r²SCAN+rVV10 gives Nb2AlC (0001) deposited on SrSb2O6 (10-11), coincidence cell 3 a shortest distance across of 2.01 Å and an interface dipole of 0.0322 eV.
r²SCAN+rVV10 predicts that ScB12 (100) deposited on BaO2 (001) (remark: this method failed a lab check: work of separation) has a work of separation of 5.50 J/m².